Computed values

Crystal, Case, Method, Result
the reactant complex of the gas-phase ligand exchange SiH2Cl2 + Si(CH3)3(N(CH3)2) → SiHCl2N(CH3)2 + SiH(CH3)3, singlet, ωB97X-D3(BJ), entropy at 298 K and 1 bar relative to the separated reactants -193.5 J/(mol K); total Hirshfeld charge on the first reactant's atoms -0.19 e
reactant complex (RC) of the protolysis SiBr(OH)3(g) + H2O(g) → Si(OH)4(g) + HBr(g), total electron spin 0, ωB97X-D3(BJ), entropy at 298 K and 1 bar relative to the separated reactants -124.7 J/(mol K); total Hirshfeld charge on the first reactant's atoms -0.06 e
the product complex of the gas-phase abstraction MoH2(EtCp)2 + OH → MoH2(cyclo[C(CHCH3)CHCHCHCH])(EtCp) + H2O, doublet, ωB97X-D3(BJ), entropy at 298 K and 1 bar relative to the separated reactants -109.1 J/(mol K); total Hirshfeld charge on the first reactant's atoms 0.18 e; net spin population on the first reactant's atoms 1.00
reactant complex (RC) of the protolysis WO(CH3O)F3(g) + CH3OH(g) → WO(CH3O)2F2(g) + HF(g), total electron spin 0, ωB97X-D3(BJ), entropy at 298 K and 1 bar relative to the separated reactants -171.6 J/(mol K); total Hirshfeld charge on the first reactant's atoms -0.20 e
product complex of the gas-phase abstraction Al(CH3CH(CH3)O)(CH3)2 + O → Al(CH3CH(CH2)O)(CH3)2 + OH, on the triplet surface, ωB97X-D3(BJ), entropy at 298 K and 1 bar relative to the separated reactants -112.1 J/(mol K); Al-O distance (additional bond between the two reactants) 1.72 Å; Al-O Mayer bond order (additional bond between the two reactants) 1.19; total Hirshfeld charge on the first reactant's atoms 0.43 e; net spin population on the first reactant's atoms 1.96
product complex of the gas-phase abstraction TiCpCl3 + GeH3 → TiCpCl2 + GeH3Cl, multiplicity = 2, ωB97X-D3(BJ), entropy at 298 K and 1 bar relative to the separated reactants -153.8 J/(mol K); total Hirshfeld charge on the first reactant's atoms -0.25 e; net spin population on the first reactant's atoms 0.99
reactant complex of the gas-phase abstraction W((CH3)3CN)2(N(CH3)2)2 + CH3 → W(CH3C(CH2)(CH3)N)((CH3)3CN)(N(CH3)2)2 + CH4, multiplicity = 2, ωB97X-D3(BJ), entropy at 298 K and 1 bar relative to the separated reactants -111.2 J/(mol K); total Hirshfeld charge on the first reactant's atoms 0.00 e; net spin population on the first reactant's atoms 0.04
association complex formed by InF3 and SiCl4 in the gas phase before they exchange ligands to yield InClF2 and SiCl3F, total electron spin 0, ωB97X-D3(BJ), entropy at 298 K and 1 bar relative to the separated reactants -132.5 J/(mol K); total Hirshfeld charge on the first reactant's atoms -0.28 e
reactant complex of the gas-phase oxidative addition MoHCp(CO)2 + CH3OH → MoH2(CH3O)Cp(CO)2, total electron spin 0, ωB97X-D3(BJ), entropy at 298 K and 1 bar relative to the separated reactants -163.5 J/(mol K); total Hirshfeld charge on the first reactant's atoms -0.19 e
encounter complex of RuCl2(CO)2 and HI en route to the oxidative-addition product RuHCl2I(CO)2 in the gas phase, total electron spin 0, ωB97X-D3(BJ), entropy at 298 K and 1 bar relative to the separated reactants -133.9 J/(mol K); total Hirshfeld charge on the first reactant's atoms -0.26 e
the product complex of the gas-phase protolysis MoO2(acac)2 + HCl → MoO2(acac)Cl + Hacac, "singlet; Hacac: acetylacetone (enol), acac: acetylacetonate", ωB97X-D3(BJ), entropy at 298 K and 1 bar relative to the separated reactants -132.5 J/(mol K); total Hirshfeld charge on the first reactant's atoms 0.11 e
complex between the products Ru(OH)3F2 and HF of the gas-phase Ru(OH)2F3 + H2O protolysis, multiplicity = 2, ωB97X-D3(BJ), entropy at 298 K and 1 bar relative to the separated reactants -148.8 J/(mol K); F-H distance (additional bond between the two reactants) 1.50 Å; F-H Mayer bond order (additional bond between the two reactants) 0.14; total Hirshfeld charge on the first reactant's atoms -0.07 e; net spin population on the first reactant's atoms 1.00
intermediate of the gas-phase oxidative addition Ir(Me-amd)(CO) + CH4 → IrH(Me-amd)(CH3)(CO), "singlet, with both the old and the new bonds; Me-amd: N,N'-dimethylacetamidinate", ωB97X-D3(BJ), entropy at 298 K and 1 bar relative to the separated reactants -138.3 J/(mol K); total Hirshfeld charge on the first reactant's atoms -0.10 e
reactant complex of the gas-phase ligand exchange PtH2(CH3)Cp + AlH3 → PtH3Cp + AlH2(CH3), total electron spin 0, ωB97X-D3(BJ), entropy at 298 K and 1 bar relative to the separated reactants -144.8 J/(mol K); Pt-Al distance (additional bond between the two reactants) 2.78 Å; Pt-Al Mayer bond order (additional bond between the two reactants) 0.32; H-Al distance (additional bond between the two reactants) 2.07 Å; H-Al Mayer bond order (additional bond between the two reactants) 0.16; total Hirshfeld charge on the first reactant's atoms 0.34 e
intermediate in the mechanism of Pt(SiCl3)Cl(CO)2 + HCl formation from PtCl2(CO)2 + SiHCl3 by vapor-phase silylation, "S = 0, has the new Pt–Si bond and the Pt–Cl bond to be cleaved, lacks the other reacting bonds", ωB97X-D3(BJ), entropy at 298 K and 1 bar relative to the separated reactants -164.3 J/(mol K); Pt-H distance (additional bond between the two reactants) 1.55 Å; Pt-H Mayer bond order (additional bond between the two reactants) 0.80; Cl-Si distance (additional bond between the two reactants) 4.76 Å; Cl-Si Mayer bond order (additional bond between the two reactants) 0.17; total Hirshfeld charge on the first reactant's atoms 0.09 e
association complex formed by AlH(C2H5)2 and BH3 in the gas phase before they exchange ligands to yield AlH2(C2H5) and BH2CH2CH3, total electron spin 0, ωB97X-D3(BJ), entropy at 298 K and 1 bar relative to the separated reactants -157.2 J/(mol K); Al-B distance (additional bond between the two reactants) 2.18 Å; Al-B Mayer bond order (additional bond between the two reactants) 0.38; H-B distance (additional bond between the two reactants) 1.28 Å; H-B Mayer bond order (additional bond between the two reactants) 0.54; total Hirshfeld charge on the first reactant's atoms 0.22 e
the product complex of the gas-phase protolysis Ru(MeCp)2 + N2H4 → Ru(NH2NH)(MeCp) + MeCpH, singlet; MeCpH: 1-methylcyclopentadiene, ωB97X-D3(BJ), entropy at 298 K and 1 bar relative to the separated reactants -165.6 J/(mol K); total Hirshfeld charge on the first reactant's atoms 0.02 e
the reactant complex of the gas-phase oxidative addition Ru(tmm)(CO)2 + PH3 → RuH(PH2)(tmm)(CO)2, singlet; tmm: trimethylenemethane, ωB97X-D3(BJ), entropy at 298 K and 1 bar relative to the separated reactants -157.1 J/(mol K); total Hirshfeld charge on the first reactant's atoms -0.14 e
the reactant complex of the gas-phase ligand exchange SiHCl(CH3)2 + AlH3 → SiH2ClCH3 + AlH2(CH3), singlet, ωB97X-D3(BJ), entropy at 298 K and 1 bar relative to the separated reactants -132.5 J/(mol K); Cl-Al distance (additional bond between the two reactants) 2.49 Å; Cl-Al Mayer bond order (additional bond between the two reactants) 0.37; total Hirshfeld charge on the first reactant's atoms 0.26 e
the reactant complex of the gas-phase protolysis Nb(NH2)3Cl2 + NH3 → Nb(NH2)4Cl + HCl, singlet, ωB97X-D3(BJ), entropy at 298 K and 1 bar relative to the separated reactants -154.4 J/(mol K); total Hirshfeld charge on the first reactant's atoms -0.21 e
product complex for the gas-phase ligand-exchange reaction AlF3 + SiCl(CH3)3 → AlClF2 + SiF(CH3)3, total electron spin 0, ωB97X-D3(BJ), entropy at 298 K and 1 bar relative to the separated reactants -143.8 J/(mol K); total Hirshfeld charge on the first reactant's atoms -0.16 e
encounter complex of MoI4 and CH3OH en route to the oxidative-addition product MoH(CH3O)I4 in the gas phase, on the triplet surface, ωB97X-D3(BJ), entropy at 298 K and 1 bar relative to the separated reactants -142.5 J/(mol K); total Hirshfeld charge on the first reactant's atoms -0.16 e; net spin population on the first reactant's atoms 1.96
product complex for the gas-phase ligand-exchange reaction IrF6 + Ga(CH3)3 → Ir(CH3)F5 + Ga(CH3)2F, quartet PES, ωB97X-D3(BJ), entropy at 298 K and 1 bar relative to the separated reactants -115.9 J/(mol K); F-Ga distance (shorter additional bond between the two reactants) 1.88 Å; F-Ga Mayer bond order (shorter additional bond between the two reactants) 0.59; F-Ga distance (longer additional bond between the two reactants) 2.08 Å; F-Ga Mayer bond order (longer additional bond between the two reactants) 0.31; total Hirshfeld charge on the first reactant's atoms -0.61 e
the product complex of the gas-phase protolysis SiF(NH2)3 + NH3 → Si(NH2)4 + HF, singlet, ωB97X-D3(BJ), entropy at 298 K and 1 bar relative to the separated reactants -145.9 J/(mol K); total Hirshfeld charge on the first reactant's atoms -0.11 e
intermediate in the insertion reaction ZrCl4 + SiHCl → Zr(SiHCl2)Cl3 in the gas phase, "singlet state, off-pathway, with both old and new bonds present", ωB97X-D3(BJ), entropy at 298 K and 1 bar relative to the separated reactants -166.4 J/(mol K); Zr-H distance (additional bond between the two reactants) 2.12 Å; Zr-H Mayer bond order (additional bond between the two reactants) 0.26; Zr-Cl distance (additional bond between the two reactants) 2.63 Å; Zr-Cl Mayer bond order (additional bond between the two reactants) 0.45; total Hirshfeld charge on the first reactant's atoms -0.09 e
product complex for the gas-phase ligand-exchange reaction PtF6 + SiH2Cl2 → PtClF5 + SiH2ClF, on the triplet surface, ωB97X-D3(BJ), entropy at 298 K and 1 bar relative to the separated reactants -145.2 J/(mol K); F-Cl distance (additional bond between the two reactants) 4.20 Å; F-Cl Mayer bond order (additional bond between the two reactants) 0.12; F-Si distance (additional bond between the two reactants) 1.98 Å; F-Si Mayer bond order (additional bond between the two reactants) 0.46; total Hirshfeld charge on the first reactant's atoms -0.30 e
reactant complex (RC) of the protolysis NbCl5(g) + PH3(g) → Nb(PH2)Cl4(g) + HCl(g), total electron spin 0, ωB97X-D3(BJ), entropy at 298 K and 1 bar relative to the separated reactants -145.2 J/(mol K); total Hirshfeld charge on the first reactant's atoms -0.23 e
product complex of the gas-phase ligand exchange Sc(Me-amd)Cp2 + SiH2Cl2 → ScCp2Cl + SiH2ClN(C(CH3)(NCH3))(CH3), "singlet; Me-amd: N,N'-dimethylacetamidinate", ωB97X-D3(BJ), entropy at 298 K and 1 bar relative to the separated reactants -210.9 J/(mol K); total Hirshfeld charge on the first reactant's atoms 0.23 e
intermediate of the gas-phase ligand exchange Al(CH3)2Cl + Al(N(CH3)2)3 → Al(N(CH3)2)(CH3)Cl + Al(N(CH3)2)2(CH3), "in the singlet state, with the new bonds and those yet to be cleaved", ωB97X-D3(BJ), entropy at 298 K and 1 bar relative to the separated reactants -202.1 J/(mol K); Al-Al distance (additional bond between the two reactants) 2.66 Å; Al-Al Mayer bond order (additional bond between the two reactants) 0.16; total Hirshfeld charge on the first reactant's atoms -0.04 e
intermediate complex on the reactant side of the transition state for the gas-phase insertion Nb(CH3)3Cl2 + SiF2 → Nb(SiClF2)(CH3)3Cl, total electron spin 0, ωB97X-D3(BJ), entropy at 298 K and 1 bar relative to the separated reactants -148.6 J/(mol K); total Hirshfeld charge on the first reactant's atoms 0.10 e
the reactant complex of the gas-phase protolysis Cu(P(CH3)3)(acac) + CH3OH → Cu(P(CH3)3)(CH3O) + Hacac, "singlet; Hacac: acetylacetone (enol), acac: acetylacetonate", ωB97X-D3(BJ), entropy at 298 K and 1 bar relative to the separated reactants -153.0 J/(mol K); total Hirshfeld charge on the first reactant's atoms 0.06 e
the reactant complex of the gas-phase oxidative addition MoHCp(CO)2 + SiH2Cl2 → MoH(SiH2Cl)CpCl(CO)2, singlet, ωB97X-D3(BJ), entropy at 298 K and 1 bar relative to the separated reactants -187.5 J/(mol K); Mo-H distance (additional bond between the two reactants) 1.73 Å; Mo-H Mayer bond order (additional bond between the two reactants) 0.54; C-H distance (additional bond between the two reactants) 1.94 Å; C-H Mayer bond order (additional bond between the two reactants) 0.13; H-Si distance (additional bond between the two reactants) 1.82 Å